DFT results

The Mg–vacancy complex (MgB–VN) in cubic boron nitride (charge +1, spin 1/2, about C3v symmetry, nucleus: B with 4 N at 1.55 to 1.57 Å, 2.58 Å from the atom with the most spin, mean of 3 alike) was studied in PBEsol on HSE06 geometries (remark: the sign means little, as η is near 1), where its e²qQ/h for ¹¹B equals -0.32 MHz.